DFT results

A neutral Ti-on-Si antisite in TiSi in Cmmm (32-atom cell, Si-rich) was studied in PBEsol, where its defect formation enthalpy ΔHf equals 1.8 eV.